Calculations on the (110) surface of Sr3Al2Ge4 (C2/m) (7.9 Å film) with HSE12 yield a CBM depth below vacuum of 2.84 eV.
With HSE06+D3, we obtain for an atomically thin sheet of trigonal HfW₂O₈ (hafnium tungsten oxide) (#164) (2 ML) a CBM depth below vacuum of 4.89 eV.
Calculations on the (11-20) face of rhombohedral BiInO₃ (bismuth indium oxide) (#161) (11.7-Å-thick slab) with r²SCAN yield a CBM depth below vacuum of 3.44 eV.
With N12-SX, we obtain for the (100) face of tetragonal PbCs₂F₂Cl₂ (#139) (4.9-Å-thick slab) a CBM depth below vacuum of 1.07 eV.